Computed values

At the PBEsol level, rock-salt CaO with 4 Mg for Ca in 16 formula units (one quasi-random cell, stress-free) (remark: not checked against measurements) shows a ΔE_mix vs. 0.75 CaO + 0.25 MgO, both rock salt of 132.6 meV per formula unit.